Simulation summary

compound	symmetry	case	method	remark	result
F-43m InAs host with tellurium incorporated at 1.56% of the arsenic lattice positions (2.8×10²⁰ cm⁻³)	-	neutral impurity under periodic boundary conditions, site-symmetry group -43m, cell constrained to the undoped r2SCAN+rVV10 lattice	r2SCAN	not checked against measurements	mean nearest-neighbor distance of Te 2.876 Å; displacement of Te from the lattice site 0.00 Å; mean nearest-neighbor distance of the replaced atom in the undoped host 2.634 Å
amorphous indium gallium zinc oxide with an atomic ratio of In:Ga:Zn = 10:1:1	-	O atom (bonded to 3 In and 1 Zn; 3.30 Å from the defect) at an O vacancy holding two H (charge +2; as one H on metal and a hydroxyl; the missing O was bonded to 4 In; nearest metals In at 2.1 Å, In at 2.2 Å, In at 2.3 Å, In at 2.3 Å and In at 3.4 Å)	r2SCAN	such values missed their lab check; a learned potential made the glass	quadrupole coupling C_Q of ¹⁷O 2.17 MHz; field-gradient asymmetry η 0.54
a single Ru adatom on W(110) with In in a quarter of its top layer	-	-	r2SCAN+rVV10	the added element's arrangement is assumed	distance to the nearest W atom (at its lowest site) 2.44 Å; height above the clean surface's outermost atom (at its lowest site) 1.10 Å; Bader charge (at its lowest site) -0.67 e; magnitude of its Hirshfeld spin moment (at its lowest site) 0.00 μB
gas-phase reaction MoO2Br2 + Si(OSiH3)3 → MoO2Br + SiBr(OSiH3)3	-	second reactant: a molecular model of an E′ centre, which is a threefold Si with an unpaired electron; surface modeled: silica	r2SCAN-D4//ωB97X-D3(BJ)	not checked against measurements; part of the path wasn't followed, so the barrier may be higher	transition-state enthalpy at 298 K (relative to the separated reactants, doublet path) -22.2 kJ/mol
4H-SiC	P63mc	Li on Si's site, 4H polytype, quasi-cubic (k) Si site, neutral, 3 unpaired electrons	r2SCAN	-	displacement of Li from the lattice site 0.05 Å
N out-diffusion at the Al/Ir-terminated IrAl(110) surface	-	initial state: most stable subsurface site down to 2.15 Å, final state: most stable surface site, 2.0 N atoms nm⁻²	RPBE + harmonic transition-state theory on rescaled rev-vdW-DF2 geometries and vibrations	not checked against measurements	log10 of the rate constant in s⁻¹ (200 °C) 12.4; log10 of the rate constant in s⁻¹ (300 °C) 12.5; log10 of the rate constant in s⁻¹ (400 °C) 12.6
a free-standing (110) film of 6 cation layers cut from monoclinic (P21/c) HfO2	-	bare	r2SCAN+rVV10	not checked against measurements	surface energy (mean of both faces) 1.89 J/m²; energy relative to the bulk monoclinic (P21/c) phase 743.5 meV per cation; magnitude of the difference between its faces' vacuum levels 0.00 eV
Si(CH₃)₂(NH₂)(NHSiH₃) + HF reaction yielding SiF(CH₃)₂(NH₂) + SiH₃(NH₂) in water	-	undissociated solutes at 1 mol L⁻¹ in pure water, no explicit solvent molecules	ωB97M-V/SMD//B3LYP-D4	checked against only a few measurements; the continuum hydrates HF too weakly	Gibbs energy of reaction at 25 °C -88.2 kJ/mol; electronic energy of reaction -84.2 kJ/mol
zincblende GaN with 25% Y cation substitution	-	fully relaxed, single Ga₃₆Y₁₂N₄₈ SQS	PBEsol	not checked against measurements	energy relative to the wurtzite phase 71.3 meV per formula unit
In(OH)F(H₂O)–OIn(OH)₂(H₂O) in an aqueous environment	-	before any attack on the bond shown by the dash, its lowest tautomer has a proton moved	B3LYP-D4/C-PCM	-	In-O distance (bond to the leaving group) 2.131 Å
non-crystalline Al₂O₃ with 7.2 surface OH groups per square nanometer	-	reaction C5H10F3OSi* + H* → C5H11F3OSi at a full inhibitor layer of (dimethylamino)dimethyl(3,3,3-trifluoropropyl)silane (bound by SiMe2(C2H4CF3)(NMe2) + H* → SiC5H10F3* + C2H7N; 1.8 per nm²), surface cell area 1.11 nm²	transition-state theory on r2SCAN+rVV10	this method missed its lab check on layers' densities and losses; one patch of a glass that a learned potential made; the slab has a lower form	log10 of the net rate per site in s⁻¹, ignoring competing reactions (150 °C) -10.1; log10 of the net rate per site in s⁻¹, ignoring competing reactions (250 °C) -4.5; log10 of the net rate per site in s⁻¹, ignoring competing reactions (350 °C) -0.7; log10 of the net rate per site in s⁻¹, ignoring competing reactions (450 °C) 2.0
AlNi	Pm-3m, no. 221	W substituting for Ni at the (110) antiphase boundary, 1/2[1-11] translation, with the structure then moved off ideal parallel to the fault plane	RPBE on r2SCAN geometries	not checked against measurements	segregation energy (on the site nearest the fault plane, negative if bound) -0.165 eV
amorphous SiBCN containing 8 atomic percent hydrogen (modeled as Si₂₈B₂₄N₅₄C₈H₁₀)	-	one He atom, transition state, bottleneck of one cell, ring atoms: 4 Si, 3 B and 7 N, center to nearest atom of unperturbed glass: 2.01 Å, shortest contact: 2.16 Å for He–N	r2SCAN+rVV10	the glass is a bond-switching model	Bader charge of He -0.04 e; largest displacement of an atom of the glass 0.23 Å; strain energy of the glass 0.13 eV
Rh/Rh(111), single adatom at an A-type step with alternating Rh and Co edge atoms	-	-	transition-state theory on PBEsol	the same calculation in r2SCAN+rVV10 missed its lab check on barriers; the added element's arrangement is assumed	rate per path of descending the step by a hop (25 °C) 24 s⁻¹; rate per path of descending the step by a hop (100 °C) 3700 s⁻¹; rate per path of descending the step by a hop (250 °C) 1.1e+06 s⁻¹; rate per path of descending the step by a hop (400 °C) 2.8e+07 s⁻¹
Si	Fd-3m, no. 227	brittle cleavage along a (100) sheet of Bi solutes occupying Si lattice sites, 1 Bi per 4 primitive in-plane unit cells (planar density 1.69 × 10¹⁴ cm⁻²), electrically neutral cell, fracture plane between layers initially 1.36 Å apart	r2SCAN	-	rigid separation energy (at a rigid opening of 2.2 Å) 3.554 J/m²; rigid separation energy (rigidly separated, far apart) 3.851 J/m²
amorphous In-Ga-Zn oxide (In:Ga:Zn = 2:1:1)	-	O atom (bonded to 3 In and 1 Ga; 2.92 Å from the defect) at an O vacancy holding one H (charge -1; as H on metal; the missing O was bonded to 1 In, 1 Ga and 1 Zn; nearest metals Zn at 1.9 Å, In at 2.2 Å, Ga at 2.4 Å, Ga at 3.0 Å and Ga at 3.4 Å)	r2SCAN	not checked against measurements; a learned potential made the glass; metals trap two of the electrons, and in HSE06 such forms are almost never as stable as charge +1; includes a lasting rearrangement of the glass; without the cell's charged background, about 0.2 eV higher per unit of positive charge; with the core hole its sign may differ	initial-state O 1s binding-energy shift (relative to its element's mean in the defect-free film) 0.53 eV; initial-state O 1s binding-energy shift (relative to the same atom without the defect) 0.30 eV
InGaZnO₄ in a low-density amorphous state at 5.53 g/cm³	-	O atom (bonded to 1 In, 1 Ga and 1 Zn; 3.34 Å from the defect) at an O vacancy holding one H (charge -1; as H on metal; the missing O was bonded to 4 In; nearest metals In at 1.9 Å, In at 2.0 Å, In at 2.5 Å, In at 2.7 Å and Ga at 3.6 Å)	r2SCAN	not checked against measurements; a learned potential made the glass; metals trap two of the electrons, and in HSE06 such forms are almost never as stable as charge +1; includes a lasting rearrangement of the glass; without the cell's charged background, about 0.2 eV higher per unit of positive charge; with the core hole its sign may differ	initial-state O 1s binding-energy shift (relative to its element's mean in the defect-free film) -0.56 eV; initial-state O 1s binding-energy shift (relative to the same atom without the defect) -0.27 eV
AlH adsorbed on Pt(111)	-	-	RPBE//rev-vdW-DF2	the same calculation in rev-vdW-DF2 missed its lab check	formation energy (against Al(s) and H2(g)) -1.72 eV
rhombohedral perovskite AlLaO₃	-	carbon at the aluminum position (C_Al)	r2SCAN	-	distance from the C atom to its nearest neighbour, O (charge +1) 1.29 Å; displacement of the C atom from the lattice site (charge +1) 0.94 Å; distance from the C atom to its nearest neighbour, O (charge 0) 1.39 Å; displacement of the C atom from the lattice site (charge 0) 0.75 Å; distance from the C atom to its nearest neighbour, O (charge -1) 1.31 Å; displacement of the C atom from the lattice site (charge -1) 1.53 Å
wurtzite GaN	P63mc	B on Ga's site next to interstitial N, charge 0, spin 1/2, about Cs symmetry, nucleus: Ga with 5 N at 1.98 to 2.17 Å, 2.17 Å from the atom with the most spin	DD-PBE0 on HSE06 geometries	the isotropic part lacks core polarization	isotropic ⁶⁹Ga hyperfine coupling a -21.9 MHz; axial ⁶⁹Ga hyperfine coupling b (A∥ = a + 2b) -1.12 MHz
iPrOH adsorbed on β-Si3N4(0001) with 6.0 NH2 and 6.0 NH per nm²	-	coverage 0.67 per nm², intact	r2SCAN+rVV10	-	shortest hydrogen bond (O-H···N, from the adsorbate's H to the acceptor) 1.86 Å; largest change in O-H bond length on adsorption 0.026 Å
Ru(0001) (clean surface)	-	reaction triazole → C2H3N3* (with its ring open; triazole = 1,2,4-triazole), 10 Pa gas pressure, 1.01 nm² cell	transition-state theory on rev-vdW-DF2//r2SCAN+rVV10	this method missed its lab check on sticking probabilities; with estimated vibrations	log10 of the rate constant of the reaction from the adsorbed state in s⁻¹ (250 °C) 9.5
fcc Al(111) with a thin TiN capping layer generated by melt-quench	-	43×10¹⁴ atoms/cm² in the layer, 2-sample average, 111 Å² lateral cell	r2SCAN	a learned potential made the layer	mean Al-N bond length between added atoms and the substrate 1.94 Å; mean Al-Ti bond length between added atoms and the substrate 2.88 Å
purple plague (Al₂Au)	Fm-3m, no. 225	crystal structure from r2SCAN	r2SCAN+SOC + Boltzmann transport with a constant relaxation time	the same calculation in r2SCAN missed its lab check on Hall coefficients for a constant mean free path	ordinary weak-field Hall coefficient at 295 K (negative if electron-like) 1.70 ×10⁻¹⁰ m³/C